First-principles data

Formula & Symmetry & System & Functional & Remark & Result \\
\hline
bare Mo(110) & - & loss peak (mostly the umbrella of CH3 bonded to O) in the infrared difference spectrum (after less before, reacting groups only, field normal to the surface, 20 cm-1 line width) of the step OMe* + H* → MeOH (earlier: MeOH dissociates at a bond to H), 1.1 nm² cell & r2SCAN+rVV10 & such values missed their lab check in r2SCAN+rVV10; the product may have lower forms & harmonic frequency 1443 1/cm \\
amorphous In-Ga-Zn oxide (In:Ga:Zn = 1:4:1) & - & Ga atom (bonded to 4 O at 1.82 to 1.88 Å) (the 2nd highest in coupling of 3 such), defect-free, quenched sample 3 & DFT (r2SCAN) & such values missed their lab check; a learned potential made the glass & ⁷¹Ga quadrupolar coupling constant C_Q 19.9 MHz; quadrupole asymmetry parameter η 0.17 \\
zircon (ZrSiO$_{4}$) & - & Sr$_{\mathrm{Zr}}$ center, with the pure elements as reservoirs & hybrid DFT (HSE06) & a hybrid suits this metal reservoir poorly; not checked against measurements & formation energy ΔE$_{f}$ with the Fermi level at the center of the bandgap 4.60 eV; stable charge state q at midgap E$_{F}$ -2 e; formation energy E$_{f}$ of the defect with charge 0 for a Fermi level at the top of the valence band 9.31 eV; formation energy E$_{f}$ of the defect with charge -2 for a Fermi level at the top of the valence band 11.06 eV \\
the reaction 5 MoOCl4(g) + 13 SiH4(g) → Mo5Si3(s) + 5 SiCl4(g) + 5 SiO(g) + 26 H2(g) & - & - & RPBE//rev-vdW-DF2 & this method missed its lab check, putting depositions too far uphill & reaction energy without zero-point or thermal corrections -6.65 eV; Δ$_{r}$G at 200 °C, p$_{i}$ = 1 bar for every gas -17.06 eV; Δ$_{r}$G at 300 °C, p$_{i}$ = 1 bar for every gas -19.02 eV; Δ$_{r}$G at 400 °C, p$_{i}$ = 1 bar for every gas -21.04 eV \\
gas-phase oxidative addition of CH$_{3}$CH$_{2}$I to the Ir amidinate Ir(Me-amd)(CO)$_{2}$ to give Ir(Me-amd)(C$_{2}$H$_{5}$)I(CO)$_{2}$ & - & Me-amd: N,N'-dimethylacetamidinate & r2SCAN-D4//ωB97X-D3(BJ) & the same calculation in ωB97M-V missed its lab check on activation energies; backside and radical paths weren't searched & activation enthalpy at 298 K relative to the separated reactants on the singlet surface 137.2 kJ/mol \\
Si(100)-2×1 surface saturated with H–Si–Si–NH$_{2}$ dimers, all oriented the same way within a row & - & surface Si atom (bonded to H and 2 Si, and to C of the adsorbate; 1.6 Å below the adsorbate-free surface's top heavy atom) beside reacted HCOOH (inserted into a surface Si-Si bond), coverage 0.85 per nm² & PBEsol ΔSCF on r2SCAN+rVV10 geometries & other products may be lower & binding energy E$_{b}$ of the silicon 2p3/2 level with respect to the vacuum level of the surface without adsorbates (calibrated to one measured line) 103.88 eV; binding energy offset of the silicon 2p3/2 photoemission peak from the substrate's own peak 0.49 eV \\
zinc-blende GaAs & F-43m & As on Ga's site next to Te on As's site, charge 0, spin 1/2, about C3v symmetry, nucleus: As with 4 Ga at 2.45 to 2.46 Å, 6.15 Å from the atom with the most spin, mean of 6 alike & r2SCAN on HSE06 geometries & the isotropic part lacks core polarization; in a test radical the isotropic part was over 25% off the all-electron value & isotropic part of the ⁷⁵As hyperfine interaction 45.9 MHz; ⁷⁵As anisotropic HFCC (A∥ − A$_{iso}$)/2 1.10 MHz \\
HfO2 & Pca21 & Al on Hf's site next to Ta on Hf's site, in its lowest form at each charge & hybrid DFT (HSE06) & the supercell may bias an open shell's anisotropy; not checked against measurements & strain derivative of the defect formation energy, dE_f/dε, for biaxial tension in the (001) plane, q = +1, E$_{F}$ at the VBM 113 meV/%; strain derivative of the defect formation energy under uniaxial tension along [100], charge state +1, Fermi level at the VBM -8 meV/% \\
PtAl2 & Fm-3m & free-standing 3.15 nm thick (100) film, 21 atomic layers, both faces Al-terminated & DFT (r2SCAN) & - & optimized spacing between layers 1 and 2, counted from the top surface 1.307 Å; optimized spacing between layers 2 and 3, counted from the top surface 1.563 Å; optimized spacing between layers 3 and 4, counted from the top surface 1.478 Å \\
inverse spinel zinc orthostannate & P4$_{1}$22 & Ar$_{\mathrm{i}}$ center & DD-RSH-CAM & the guest may have taken a host atom's site; this charge state isn't settled & d$_{min}$(Ar–Zn), q = +3 2.59 Å \\
SiO$_{2}$ (amorphous, 4.1 surface OH per nm²) & - & C atom (in C2H5OSb; bonded to 3 H and C) of the adsorbed product of the step O-H* + O-Sb(OEt)2* → (O)2Sb(OEt)* + EtOH (earlier: Sb(OEt)3 binds at O-H and loses OEt as EtOH), coverage 0.69 per nm² & r2SCAN+rVV10 & one small patch, and a learned potential made the glass; the surface is metastable, as it has a lower form; the product may have lower forms & C–H bond length 1.09 Å; C–C bond length 1.51 Å; height z (z = 0 at the top heavy atom of the adsorbate-free surface) 2.8 Å \\
hafnon (hafnium silicate) & - & N$_{\mathrm{O}}$–H$_{\mathrm{i}}$ complex, in its lowest form at each charge & DD-r2SCAN & not checked against measurements & lowest principal value of the force dipole tensor at defect charge q = 0 (positive when it dilates the crystal) 2.7 eV; middle principal value of the elastic dipole tensor P$_{ij}$ at q = 0 (positive = expands the crystal) 4.2 eV; elastic dipole tensor, max. principal value (q = 0, > 0 for expansion) 7.5 eV \\
gas-phase dissociative ionization e⁻ + Y(iPr-fmd)3 → Y(iPr-fmd)2 + iPr-fmd⁺ (rearranged) + 2 e⁻ & - & iPr-fmd: N,N'-diisopropylformamidinato & ωB97M-V//ωB97X-D3(BJ) & not checked against measurements & thermochemical threshold at 0 K 11.04 eV \\
(111) CaF$_{2}$ & - & reaction Ca* + 2 F* + 2 Si(CH3)3(OCH3)(g) → Ca vacancy + Ca(OCH3)2(g) + 2 SiF(CH3)3(g) at a top Ca atom (originally bonded to 7 F), 1.52 nm² cell & r2SCAN+rVV10 & this method missed its lab check on which materials etch & energy change of the overall reaction per etched atom 6.79 eV \\
monoclinic ZrO2 & P21/c & Ge on Zr's site next to Mg on Zr's site, charge -2, atom: O with 1 Ge at 1.83 Å, 1 Mg at 2.12 Å and 1 Zr at 2.12 Å, 1.8 Å from the defect & r2SCAN ΔSCF & such values missed their lab check & ΔE$_{B}$(O 1s) relative to the same site in the perfect lattice -0.40 eV; O 1s core-level binding energy shift relative to the average over O sites in the perfect crystal -0.63 eV; initial-state contribution to the O 1s core-level shift relative to the same site in the perfect crystal -0.58 eV; final-state contribution to the O 1s core-level shift relative to the same site in the perfect crystal 0.18 eV \\
amorphous In-Ga-Zn oxide (In:Ga:Zn = 1:2:1) & - & O atom (bonded to 2 Ga and 1 Zn; 2.80 Å from the defect) at an O vacancy holding one H (charge +1; as H on metal; the missing O was bonded to 2 In, 1 Ga and 1 Zn; nearest metals Zn at 2.0 Å, In at 2.2 Å, In at 2.3 Å, Ga at 2.5 Å and In at 3.3 Å) & DFT (r2SCAN) & not checked against measurements; a learned potential made the glass; without the cell's charged background, about 0.2 eV higher per unit of positive charge; with the core hole its sign may differ & initial-state contribution to the O 1s binding energy shift from the average over O atoms in the defect-free film -0.06 eV; initial-state ΔBE(O 1s) vs. the same atom without the defect 0.01 eV \\
near-interface Sn_Ga with added F in a-SiO$_{2}$/a-InGaZnO$_{4}$ (model 2) & - & 6.3 Å into the amorphous InGaZnO4 from interface 1 & hybrid DFT (HSE06) & one site in one model; includes a wider rearrangement of the stack; not checked against measurements & F binding energy relative to interstitial F 7.0 Å into a-InGaZnO$_{4}$, positive if bound, E$_{F}$ at the VBM of a-InGaZnO$_{4}$ 0.69 eV \\
rutile germania & P4$_{2}$/mnm & Rh$_{\mathrm{Ge}}$ center, charge +1, spin 1, about D2h symmetry, nucleus: O with 2 Ge at 1.90 to 1.91 Å and 1 Rh at 1.92 Å, 1.92 Å from the atom with the most spin, mean of 2 alike & r2SCAN on HSE06 geometries & in a test radical the isotropic part was over 25% off the all-electron value & isotropic ¹⁷O hyperfine constant A$_{iso}$ -6.18 MHz; ¹⁷O dipolar hyperfine coupling T (A∥ = a$_{iso}$ + 2T) -7.70 MHz \\
rutile titanium dioxide & - & Ir$_{\mathrm{Ti}}$ center, net spin 0 μB at charge -1 and 1 μB at charge -2 & hybrid DFT (HSE06) & depends on the cell's size; the host also self-traps holes; such barriers missed their lab check, and real ones can be far lower & ΔE$_{b}$ for hole capture, q = -2 (classical, from potential energy curves along the configuration coordinate) 1.83 eV \\
the reaction CoCl2* → CoCl* + Cl* on Al/Co-terminated CoAl(110) precovered with 14.3 Al per nm² & - & 0.91 nm² cell & harmonic transition-state theory on optB88-vdW//rev-vdW-DF2 & the same calculation in rev-vdW-DF2 missed its lab check on clean surfaces' barriers; the surface itself rearranges; an adsorbed state may be short-lived & log10 of the site-normalized backward rate constant in s⁻¹ at unit coverages, 300 °C 9.2 \\
cubic zirconium carbide (ZrC) & Fm-3m & vacancy-mediated migration of In, on Zr's site, paired with a vacancy of Zr, rich limits set by the pure elements or spontaneous vacancies, ignoring other compounds & PBEsol on r2SCAN geometries & the same calculation in r2SCAN missed its lab check; a lower path may be missing; diffusion in real samples may be far faster & E$_{a}$ for diffusion, equilibrium c$_{v}$, Zr-rich 9.77 eV; E$_{a}$ for diffusion, equilibrium c$_{v}$, C-rich 8.80 eV \\
bare Ge(100), with buckled dimers (p(2×2)) & - & reaction AlMe3 → AlMe2* + Me* (dissociative adsorption), 1.28 nm² cell & rev-vdW-DF2//r2SCAN+rVV10 & not checked against measurements & reaction energy relative to the separated reactants -1.46 eV; ΔE$_{rxn}$ from the separated reactants to the product, at the most favourable site found -1.59 eV \\
amorphous InGaO_x (In/Ga = 1/2) & - & 12 O atoms (those within 4 Å of the defect) at an O vacancy holding one H (charge +1; as H on metal; the missing O was bonded to 1 In and 2 Ga; nearest metals Ga at 1.7 Å, In at 2.2 Å, Ga at 2.4 Å, In at 3.2 Å and Ga at 3.6 Å) & DFT (r2SCAN) & not checked against measurements; a learned potential made the glass; without the cell's charged background, about 0.2 eV higher per unit of positive charge & initial-state contribution to the mean oxygen 1s binding-energy shift from the same atoms in the absence of the defect 0.15 eV \\
bare Ta(110) surface & - & ordered monolayer of the amine C18H39N (R-NH2 → RNH2*, R = octadecyl) & r2SCAN+rVV10 on rev-vdW-DF2 geometries & not checked against measurements; a small difference, which magnifies errors & differential reaction energy per molecule from 3.72 to 4.35 molecules/nm² (negative = favorable) -0.9 eV; differential reaction energy per molecule from 4.35 to 5.21 molecules/nm² (negative = favorable) -2.8 eV \\
underdense amorphous InGaZnO$_{4}$ of density 4.75 g/cm³ & - & O atom (bonded to 2 In and 1 Ga; 3.24 Å from the defect) at an O vacancy (charge 0; the missing O was bonded to 2 In and 1 Ga; nearest metals Ga at 1.4 Å, In at 2.0 Å, In at 2.0 Å, Ga at 3.1 Å and Zn at 3.1 Å) & LAK on r2SCAN geometries & such values missed their lab check; a learned potential made the glass & ¹⁷O QCC (C_Q) 4.86 MHz \\
TiN & Fm-3m & B step (close-packed, with a triangular microfacet) on the Ti-ended (111) surface, unreconstructed, one layer high, from the vicinal (221) surface with terraces 8.6 Å wide, lowest-energy edge termination in PBEsol at midway chemical potentials, whose least coordinated atom is Ti with 3 neighbours, with 0.67 more N atoms per period than the crystal and its terraces would have & LDA on rescaled PBEsol geometries & the same calculation in r2SCAN+rVV10 missed its lab check; the unreconstructed terrace may be unstable against steps & ledge energy per edge period with μ at the mean of its pure-element bounds -567 meV; step formation energy β per unit length (chemical potentials halfway between the elemental limits) -191.8 meV/Å; ledge energy per edge period in equilibrium with a pure titanium reservoir 885 meV; ledge energy per edge period in equilibrium with a pure nitrogen reservoir -2019 meV \\
a single Sn adatom at a B step (with a triangular microfacet) of Zn(0001) & - & - & transition-state theory on PBEsol with r2SCAN+rVV10's prefactor & the same calculation in r2SCAN+rVV10 missed its lab check on barriers & per-path rate constant for hopping along the foot of the step at 25 °C 1.7e+09 s⁻¹; per-path rate constant for hopping along the foot of the step at 100 °C 6.5e+09 s⁻¹; per-path rate constant for hopping along the foot of the step at 250 °C 3e+10 s⁻¹ \\
reactant complex of the gas-phase ligand exchange Mo((CH3)3CN)2Cl2 + Al(CH3)3 → Mo((CH3)3CN)2(CH3)Cl + Al(CH3)2Cl & - & singlet & ωB97X-D3(BJ) & - & Mo–Cl distance (bond broken in the reaction) 2.33 Å; Mayer bond order of the Mo–Cl bond broken in the reaction 1.06; Al–C distance (bond broken in the reaction) 2.08 Å; Mayer bond order of the Al–C bond broken in the reaction 0.64; d(Mo–C) for the bond formed by the reaction 2.46 Å; Mo-C Mayer bond order (bond formed by the reaction) 0.49 \\
amorphous In-Ga-Zn-O (In:Ga:Zn = 2:3:1) & - & O atom (bonded to 2 In, 1 Ga and 1 Zn at 1.84 to 2.25 Å), defect-free, quenched sample 4 & HSE06 on r2SCAN geometries & such values missed their lab check; a learned potential made the glass & ¹⁷O QCC (C_Q) 2.10 MHz \\
hydroxylated hexagonal La2O3(0001), with 10.0 OH per nm² & - & F atom (bonded to La of the surface; accepting 2 H bonds from O) of reacted ClF3 (split into ClF2 (on La) and F (on La)), coverage 0.83 per nm² & r2SCAN ΔSCF on r2SCAN+rVV10 geometries & its lab check passed, but had no case like this; one of several forms of this termination; the surface is metastable, as it has a lower form; other products may be lower; a little less sure, as it converged slowly & binding energy E$_{b}$ of the fluorine 1s level with respect to the vacuum level of the surface without adsorbates (calibrated to one measured line) 687.32 eV \\
Ga$_{2}$O$_{3}$ (amorphous) & - & O atom (bonded to 3 Ga; 3.46 Å from the defect) (the higher in coupling of 2 such) at interstitial H (charge +1; as a hydroxyl; nearest metals Ga at 2.4 Å, Ga at 2.4 Å, Ga at 2.5 Å, Ga at 2.5 Å and Ga at 2.6 Å) & HSE06 on r2SCAN geometries & such values missed their lab check; a learned potential made the glass & ¹⁷O QCC (C_Q) 5.50 MHz \\
SiGe (F-43m) with Pb on 1.56% of the Si sites (3.7×10²⁰ cm⁻³) & - & ordered alloy, periodic array of neutral dopants, at the undoped r2SCAN lattice, no spin-orbit coupling & DFT (r2SCAN) & the same calculation in HSE06 missed its lab check & calculated E$_{g}$(doped) − E$_{g}$(undoped), taken between host-like band edges -0.035 eV \\